* wurtzite aluminium antimonide, input geometry: Cmc2_1, No. 36: WC formation energy -0.13 eV atom⁻¹; vs observed: AlSb (cubic, F-43m): formation enthalpy -50.2 kJ/mol, or -0.26 eV/atom (298 K)
* MoN2V (P4/mmm): WC (remark: doubtful: it includes the strain energy of another functional's geometry) formation energy -0.64 eV atom⁻¹
* ordered Mo0.5W0.5S2 (P-6m2): r²SCAN (remark: doubtful: it includes the strain energy of another functional's geometry) formation energy -0.94 eV atom⁻¹
* GaInO6Sc2 (R3): MACE-MPA-0 (machine-learned potential) formation energy -2.73 eV atom⁻¹
* Si3Ge5 (P3m1): PBE formation energy 0.03 eV atom⁻¹
* O4TiV (Imm2): vdW-DF formation energy -2.98 eV atom⁻¹
* P2PbSn2 (P-4m2): SCAN (remark: doubtful: it includes the strain energy of another functional's geometry) formation energy 0.21 eV atom⁻¹
* AlAs3In6P4 (R3m): PET-OMat-S (machine-learned potential) formation energy -0.26 eV atom⁻¹